Computed values

Task: estimate the r2SCAN meta-GGA result for the Cl–O antisite pair in tetragonal LaOCl (P4/nmm) (charge: 0).
Answer: energy cost of swapping two nearby atoms 4.46 eV

Task: estimate the HSE06 hybrid DFT result for the (101) surface of Zr2Ni2InSb (I-42d) (ending in Ni over ZrSb, from the bulk band edges).
Answer: ionization potential 4.25 eV

Q: What does r2SCAN meta-GGA give for dilute C at the Ge position in La$_{2}$Zn$_{6}$Ge$_{3}$ (P$\bar{6}$2m) (remark: with a chemical potential of -0.32 eV for the replaced atom)?
A: The enthalpy of dissolution of the solute from its elemental form is 2.64 eV.

Task: estimate the r2SCAN meta-GGA result for a (010) slab of Rh$_{5}$Ge$_{3}$ (Pbam) (top layer Rh, then Ge).
Answer: vacuum work function 4.45 eV